Simulation summary

Within GGA-PBEsol, Cu2AsCl in P3m1 ((0001) in-plane biaxial strain of +1%) is found to have an a-axis lattice constant of 3.354 angstrom, a c of 6.880 angstrom, a D_calc of 5.883 g cm⁻³, an average nearest-neighbour interatomic distance of 2.354 angstrom, a shortest bond length from Cl to its first coordination sphere of 2.245 angstrom and a first-shell Cl bond distance (max.) of 2.473 angstrom.
FeAl in Pm-3m (-2% uniaxial strain along [001]) was studied in MACE-MPA-0 (machine-learned potential), where its total energy per atom referenced to zero strain equals 2.120 meV atom⁻¹ and its uniaxial stress (tension positive) equals -3.120 GPa.
Within GGA-PBEsol, HfSnS4 in Cmmm (+0.75% strain applied along the [100] axis) is found to have a V/N of 23 Å³/atom.
CSi7 in I-42m was studied in GGA-PBEsol, where its elastic constant C33 equals 186.3 GPa, its elastic constant C44 equals 90.38 GPa, its Poisson's ratio (Voigt–Reuss–Hill average) equals 0.232, its empirically predicted hardness HV equals 11.23 GPa, its aggregate compressional wave velocity VP equals 9.163 km s⁻¹ and its polycrystalline transverse sound velocity equals 5.414 km s⁻¹.
Within PBE0, Ge2SbScTe5 in P3m1 is found to have a theoretical energy band gap of 1.3 eV.
CdZn2S3 in P3m1 was studied in GW (G₀W₀@PBE), where its theoretical minimum vertical band gap equals 2.517 eV.
MgZn5Se3Te3 in P3m1 was studied in GGA-PBEsol, where its elastic constant C13 equals 31.32 GPa, its elastic constant C33 equals 104.6 GPa, its elastic constant C44 equals 15.39 GPa, its Poisson's ratio (Voigt–Reuss–Hill average) equals 0.324, its aggregate compressional wave velocity VP equals 3.926 km s⁻¹ and its polycrystalline transverse sound velocity equals 2.004 km s⁻¹.
Sb2Fe2Al2O9 in Pbam was studied in PBE+U, where its magnetic moment equals 0.0 μB per atom.
Li2O in Fm-3m (at 4.5 GPa) was studied in r²SCAN (remark: doubtful), where its mh* (harmonic average over directions) equals 1.414 m_0.
Within DFT-LDA, α-Ta2C in P-3m1 (-1.5% biaxial strain in the (0001) plane, other dimensions held) (remark: doubtful: the k-mesh, or the interpolation on it, may be too coarse) is found to have a near-Fermi-level density of states (DOS, window half-width ≈ 0.2 eV) of 0.228 states/eV per atom and an average Fermi velocity of 3.951 10⁵ m/s.
Within GGA-PBEsol, Zr2Ti3N5 in R-3m (at 1.5 GPa) is found to have a ΔV/V0 of -0.531 %.
Au2Pd2SnSb in Pmm2 (on the lattice of Au2In2SnSb) was studied in r²SCAN, where its near-Fermi-level density of states (DOS, window half-width ≈ 0.4 eV) equals 0.485 states/eV per atom.
Within PBE+D3(BJ), HfZrSn2S8 in Pm ((001) in-plane biaxial strain of +2%) is found to have a V/N of 23 Å³/atom.
Within rigid-ion Morse (force field), Ba2SrSn3O9 in P-3m1 is found to have a VRH shear modulus G of 91.87 GPa, a Hill-averaged Young's modulus of 229.9 GPa, an elastic constant C11 of 278.8 GPa, an elastic constant C12 of 93.21 GPa, an elastic constant C13 of 91.13 GPa and an elastic constant C33 of 279.2 GPa.
Within optB86b-vdW, CoRh2 in Fm-3m is found to have a magnetic moment of 1.0 μB per atom.
pyrite-type CdS2 (uniaxially strained by +3% along [111], zero transverse strain) was studied in GGA-PBEsol (remark: without LO-TO splitting), where its top zone-centre optical mode equals 481 cm^-1.
HgBa2Ca2Cu3O8 in P4/mmm (+0.5% biaxial strain in the (001) plane) was studied in PET-OMAD-S (machine-learned potential), where its total energy per atom referenced to zero strain equals 0.620 meV atom⁻¹ and its average in-plane stress (σxx + σyy)/2 (tensile > 0) equals 1.346 GPa.
Within HSE, NaLi2H3 in P-3m1 (uniaxially strained by +2% along [11-20], zero transverse strain) is found to have a theoretical minimum vertical band gap of 4.841 eV.
Pb2FeNbO6 in P4/mmm (-0.8% strain applied along the [001] axis) was studied in GGA-PBEsol, where its magnetic moment equals 0.3 μB per atom.
Sc2In2AlN5 in R3m was studied in r2SCAN+rVV10, where its mh* (harmonic average over directions) equals 0.578 m_0.
MoRu3 in P63/mmc was studied in r2SCAN+D3(BJ), where its near-Fermi-level density of states (DOS, window half-width ≈ 0.2 eV) equals 0.885 states/eV per atom.
Within GGA-PBEsol, TiO2 in Fd-3m (+2.4% biaxial strain in the (001) plane) is found to have a D_calc of 1.811 g cm⁻³, an average nearest-neighbour interatomic distance of 1.813 angstrom, a shortest bond length from O to its first coordination sphere of 1.813 angstrom, a first-shell O bond distance (max.) of 1.813 angstrom and a lattice strain Δd/d0 of the (001) planes of -3.817 %. In experiments on unstrained TiO2 (tetragonal), the density is 4.26 g/cm³ (colourless tetragonal form).
Within PET-OMat-S (machine-learned potential), Ti3VSi3Ge in Pm is found to have a compression modulus of 143 GPa.
Within GGA-PBE, CaF2-type CoSi2 is found to have a near-Fermi-level density of states (DOS, window half-width ≈ 0.2 eV) of 0.354 states/eV per atom, an average Fermi velocity of 7.316 10⁵ m/s, a VRH shear modulus G of 64.49 GPa, a Hill-averaged Young's modulus of 172.8 GPa, an elastic constant C11 of 236.3 GPa and an elastic constant C12 of 150.7 GPa. In experiments on it, the Young's modulus is 160 GPa, the C11 is 225 GPa (single crystal, 298 K, ultrasonic) and the C12 is 138 GPa (single crystal, 298 K, ultrasonic).
Within GFN1-xTB (tight binding), CGeSi4 in Imm2 is found to have a Debye temperature (elastic) of 540.9 K.
Within MACE-MPA-0 (machine-learned potential), CrZr3N4 in R-3m (remark: without LO-TO splitting) is found to have a top zone-centre optical mode of 468 cm^-1.
PbGa in Pm-3m was studied in PET-MAD-S 1.6 (machine-learned potential), where its V/N equals 25 Å³/atom.
Within MACE-MPA-0 (machine-learned potential), InMnF4 in P-43m (remark: not the ground state; without LO-TO splitting) is found to have a top zone-centre optical mode of 491 cm^-1.
Mn3AlC in Pm-3m was studied in GGA-PBEsol, where its E_f equals -0.3 eV per atom.
Within DFT-LDA, Al5InSb6 in P31m ((0001) in-plane biaxial strain of -1%) (remark: doubtful) is found to have a static k value of 13.
Within MACE-MPA-0 (machine-learned potential), Mo5B6 in Cmmm ((001) in-plane biaxial strain of -3%) is found to have a total energy per atom referenced to zero strain of 34.58 meV atom⁻¹ and an average in-plane stress (σxx + σyy)/2 (tensile > 0) of -18.59 GPa.
Within GGA-PBEsol, MgHg3Te4 in Cm is found to have a V/N of 34 Å³/atom.